DFT (r2SCAN) gives an O atom (bonded to 2 In and 2 Zn; to 2 In, 1 Ga and 1 Zn without the defect; 2.18 Å from the defect) at an O vacancy holding one H (charge -1; as H on metal; the missing O was bonded to 1 In, 1 Ga and 2 Zn; nearest metals Zn at 1.7 Å, Ga at 2.0 Å, Zn at 2.3 Å, In at 2.5 Å and Zn at 3.2 Å) in reduced-density amorphous InGaZnO4 (ρ = 4.75 g cm⁻³) (remark: such values missed their lab check; a learned potential made the glass; it may ionize in a larger cell; metals trap two of the electrons, and in HSE06 such forms are almost never as stable as charge +1) an electric quadrupole coupling constant C_Q of the O-17 nucleus of -1.30 MHz and an asymmetry parameter of the nuclear quadrupole interaction of 0.78.